First-principles data

Sn$_6$Se$_2$S$_3$ in #5 by PET-OMAD-S (machine-learned potential) (remark: doubtful: the cell and its end members may not have kept one structure) -> ΔH$_{mix}$ relative to Sn$_6$S$_5$ (C2/m) and Sn$_6$Se$_5$ (C2/m) 7.224 meV/atom